compound; case; method; remark; result
baddeleyite-type hafnium oxide; magnesium–indium defect pair (Mg_{Hf}–In_{Hf}), charge -1, atom: In with 6 O at 2.09 to 2.32 Å, part of the defect; HSE06 ΔSCF on r2SCAN geometries; such values missed their lab check, which had only other elements; core-level In 3d binding-energy shift (relative to In on Hf's site at charge -1) 0.29 eV
alpha-quartz silica; fluorine–sulfur defect pair (F_{i}–S_{O}), charge 0, spin 1/2, about C1 symmetry, nucleus: Si with 3 O at 1.60 to 1.61 Å and 1 S at 2.09 Å, 2.09 Å from the atom with the most spin; HSE; the isotropic part lacks core polarization; "isotropic ²⁹Si hyperfine coupling a 27.4 MHz; axial ²⁹Si hyperfine coupling b (A∥ = a + 2b) -0.58 MHz"